Simulation summary

Calculations on HfCp(NMe2)3 adsorbed on α-quartz SiO2(0001) with 9.7 geminal silanols per nm² (undissociated, 0.70 molecules/nm²) with r²SCAN+rVV10 (remark: this method missed its lab check; at best metastable, as a reacted form is lower in r2SCAN+rVV10) yield an adsorption energy (negative if bound) of -0.85 eV. With r2SCAN, we obtain for a Zn atom (with a share of the trapped electrons; neighbours O at 1.94, 2.06 and 2.33 Å; nearest metal Zn at 2.44 Å; 2.71 Å from the defect) at interstitial H (charge -1; as a hydroxyl; nearest metals Zn at 2.2 Å, Zn at 2.4 Å, Zn at 2.4 Å, In at 2.6 Å and Zn at 2.7 Å) in a-In-Zn-O (cation ratio In:Zn = 1:3) (remark: such values missed their lab check; a learned potential made the glass; it may ionize in a larger cell; metals trap two of the electrons, and in HSE06 such forms are almost never as stable as charge +1; includes a lasting rearrangement of the glass) a quadrupole coupling C_Q of ⁶⁷Zn of -24.3 MHz and a field-gradient asymmetry η of 0.85. Calculations on an O atom (bonded to 2 In and 2 Zn; 3.85 Å from the defect) at interstitial H (charge +1; as a hydroxyl; nearest metals Zn at 2.4 Å, In at 2.7 Å, Ga at 2.8 Å, In at 2.8 Å and Zn at 3.0 Å) in amorphous InGaZnO_x (In/Ga/Zn molar ratio 5/1/3) with r2SCAN (remark: such values missed their lab check; a learned potential made the glass) yield a quadrupole coupling C_Q of ¹⁷O of 1.90 MHz and a field-gradient asymmetry η of 0.43. Calculations on perovskite SrTiO₃ with 1 Ti replaced by Hf in a supercell of 4 formula units ((110) epilayer lattice-locked to SrRuO₃, P1 symmetry, pseudocubic axes ordered a ≤ b, one domain, strain held constant at 0 K) with PBEsol (remark: the same calculation in r2SCAN+rVV10 missed its lab check; for one orientation of the dopants; seems to include a switch that may be irreversible; the cell is polar, so this may be a frozen ferroelectric's response; omits the quantum motion that keeps real SrTiO3 non-polar) yield a permittivity between fields of ±1 MV/cm (normal to the film) of 224, a polarization induced by 1 MV/cm (normal to the film, in the stiffer sense) of 18.41 μC/cm² and an energy density stored at 1 MV/cm (normal to the film, in the stiffer sense) of 4.65 J/cm³. With PBEsol on r²SCAN geometries, we obtain for substitutional Cd solute on the Ta site at a coherent (112) twin boundary in tantalum (Im3̄m) (translated along the interface relative to the ideal geometry) (remark: not checked against measurements) a segregation energy (on the site nearest the fault plane, negative if bound) of -0.053 eV. Calculations on c-CH₂CHCHCHCHCH/Mo(110) with RPBE//rev-vdW-DF2 (remark: the same calculation in rev-vdW-DF2 missed its lab check) yield a formation energy (against CH4(g) and H2(g)) of 6.31 eV. With optB88-vdW//rev-vdW-DF2, we obtain for the reaction Ti(CH3)Cl3* + Al* → Ti(CH3)Cl2* + AlCl* on Al-terminated γ-TiAl(110) (remark: the same calculation in rev-vdW-DF2 missed its lab check) an activation barrier from the separately adsorbed reactants of 0.24 eV. Calculations on the second transition state in the aqueous oxidation of the Ge-Si bond of Ge(GeH3)(SiH3)(OH)-SiH3 (a cluster model of SiGe) by HO2⁻ (3 further explicit waters, etchant at 1 mol/L, multistep oxidation; at this point: Ge-Si breaks) with B3LYP-D4/C-PCM yield a Ge-Si distance (bond to the leaving group) of 3.021 Å and a magnitude of the imaginary frequency of 38 cm-1. Calculations on the substitution step from [MoOF₃(OH)(H₂O)]⁻ to [MoOF₄(H₂O)]⁻ in water (HF consumed, H₂O released) with PBE0-D3(BJ)/SMD//B3LYP-D4 with no outer waters (remark: not checked against measurements, and ωB97M-V/SMD's mean absolute error on binding constants is 8.1 log units) yield a log10 of the equilibrium constant at 25 °C of 6.3. With transition-state theory on HSE06-D3(BJ)//r²SCAN+rVV10, we obtain for tetrakis(tert-butoxo)hafnium adsorbed on a full inhibitor layer of trimethoxy(propyl)silane (bound by Si(nPr)(OMe)3 + H* → SiC5H13O2* + CH4O; 2.5 per nm²), less one molecule per cell, on amorphous HfO2 with 6.7 OH per nm² (1.19 nm² cell, gas at 10 Pa) (remark: not checked against measurements; crowded by its periodic images; one patch of a glass that a learned potential made; with estimated vibrations) a log10 of the equilibrium fractional coverage by the intact molecule, ignoring reactions (250 °C) of -6.2. Calculations on the reaction O-H* + GaCl3 → O-GaCl2* + HCl on amorphous Al₂O₃ with 7.2×10¹⁴ OH/cm² (cell footprint 1.11 nm², gas pressure set to 10 Pa) with transition-state theory on HSE06-D3(BJ)//r²SCAN+rVV10 (remark: r2SCAN+rVV10 missed its lab check on sticking probabilities; includes a surface proton's move; one patch of a glass that a learned potential made; other bonds change too; the saddle covers only part of the step; the slab has a lower form; with estimated vibrations) yield a log10 of the net rate per site in s⁻¹, ignoring competing reactions (150 °C) of -4.1, a log10 of the net rate per site in s⁻¹, ignoring competing reactions (250 °C) of -1.1, a log10 of the net rate per site in s⁻¹, ignoring competing reactions (350 °C) of 1.0 and a log10 of the net rate per site in s⁻¹, ignoring competing reactions (450 °C) of 2.5. With CCSD(T)//ωB97X-D3(BJ), we obtain for the reaction CoCl₂(NH₃)(g) + e⁻ → CoCl₂(g) + NH₃⁺(g) + 2e⁻ (remark: not checked against measurements) a thermochemical threshold energy at 0 K of 11.27 eV. Calculations on RuAl (Pm-3m) (in uniaxial strain normal to (100), lateral lattice held) with r2SCAN (remark: run without spin, though a magnetic state lies lower at the highest stress; past the first instability in r2SCAN) yield a volume change (at 18% tensile strain) of 18.0 %, a volume change (at 21% tensile strain) of 21.0 %, a volume change (at 24% tensile strain) of 24.0 %, a volume change (at 27% tensile strain) of 27.0 % and a volume change (at 30% tensile strain) of 30.0 %. With scalar-relativistic MP2, we obtain for a pair of neutral Tc and Ta atoms in vacuum (most stable electronic state found, E = 0 for the dissociated atoms) (remark: not checked against measurements; lacks spin-orbit coupling, which matters here) an interaction energy (1.2 Å apart) of 68.53 eV. Calculations on the gas-phase dissociation BMe2(SiCl3)⁺ → BMe(SiCl3)⁺ + CH3 with ωB97M-V//ωB97X-D3(BJ) (remark: not checked against measurements) yield a dissociation energy at 0 K of 2.13 eV. Calculations on oxygen vacancy with 2 incorporated fluorine atoms near the interface of amorphous Al₂O₃ on amorphous InGaZnO₄ (0.7 Å deep in a-InGaZnO₄, measured from interface 2) with HSE06 (remark: one site in one model; this method missed its lab check) yield a transition level above valence band of amorphous InGaZnO4 (+2/0) of 1.36 eV.